Calculated properties

## SiH3SiHSiH3 adsorbate on the Co/Si-terminated CoSi(100) facet
rev-vdW-DF2 results
net Bader charge of the adsorbate: 0.06 e
ΔΦ (after minus before adsorption) at one adsorbate per 1.17 nm²: 0.05 eV
harmonic ν_max of the adsorbate: 2111 cm-1